Simulation summary

When β-phase Ga₂O₃ (C2/m) doped on Ga sites to V/(V + Ga) = 1.67 at.% (6.3×10²⁰ V atoms/cm³) (periodic array of neutral dopants, site beside 6 O, at the undoped r2SCAN lattice, no spin-orbit coupling) is calculated with LAK on r2SCAN geometries (remark: not checked against measurements), the E − E_VBM of the second-lowest majority-spin V d level in the conduction band, band average is 5.84 eV, the onset of the second-lowest majority-spin V d-derived conduction-band level above the VBM is 5.57 eV, the upper edge of the second-lowest majority-spin V d resonance in the conduction band relative to the VBM is 6.21 eV, the occupation of the second-lowest resonant V d level in the conduction band, spin-majority channel is 0.0 % and the V weight of the second-lowest majority-spin V d level in the CB is 48 %.